DFT results

β-Si3N4(0001) with 6.0 NH2 and 6.0 NH per nm², reaction N-H* + Al(iBu)3 → N-Al(iBu)2* + isobutane (first ligand exchange), 1.50 nm² cell by RPBE//r2SCAN+rVV10 (remark: not checked against measurements) → ΔE$_{ads}$ of the pre-reaction complex (negative when bound) 0.09 eV, energy of the separated products relative to the separated reactants -0.82 eV, reaction energy at the best site found, after byproduct desorption and relative to the separated reactants -0.77 eV, reaction energy ΔE from non-interacting reactants to adsorbed products, desorption not included -0.39 eV, desorption energy of the gas-phase product -0.43 eV
α-cristobalite SiO$_{2}$(101) surface with 4.9 single silanol groups/nm², reaction B-O-H* + GaMe3 → B-O-GaMe2* + CH4 (next cycle's ligand exchange; following O-H* + BCl3 → O-BCl2* + HCl and then O-BCl2* + H2O → O-BCl(OH)* + HCl and then O-BCl(OH)* + H2O → O-B(OH)2* + HCl; the grafted B is bonded to one O of the surface), 1.63 nm² cell by r2SCAN+rVV10 (remark: not checked against measurements) → ΔE$_{ads}$ of the pre-reaction complex (negative when bound) -0.87 eV, energy of the separated products relative to the separated reactants -1.19 eV, reaction energy at the best site found, after byproduct desorption and relative to the separated reactants -1.81 eV, reaction energy ΔE from non-interacting reactants to adsorbed products, desorption not included -1.39 eV, desorption energy of the gas-phase product 0.20 eV
Ge(100)(2×1) with two F atoms per dimer (one on each Ge), etch step (*Ge)2(*GeF)GeF + H2O(g) → (*Ge)2(*GeF)Ge(OH) + HF(g) (H2O replacing F), 1.28 nm² cell by rev-vdW-DF2//r2SCAN+rVV10 (remark: not checked against measurements) → ΔE$_{ads}$ prior to reaction (< 0 when bound) -0.63 eV, energy of the separated products relative to the separated reactants 0.13 eV, adsorbed product complex energy with respect to the isolated reactants -0.44 eV, desorption energy of the gas-phase product 0.57 eV
Si(100)-(2×1) with a monolayer of hydrogen (one H on every dimerized Si), reaction Si-H* + P(NMe2)3 → Si-P(NMe2)2* + HNMe2 (ligand exchange on a hydrogen-ended surface), 1.18 nm² cell by rev-vdW-DF2//r2SCAN+rVV10 (remark: not checked against measurements) → ΔE$_{ads}$ of the pre-reaction complex (negative when bound) -0.53 eV, energy of the separated products relative to the separated reactants -0.37 eV, reaction energy at the best site found, after byproduct desorption and relative to the separated reactants -0.49 eV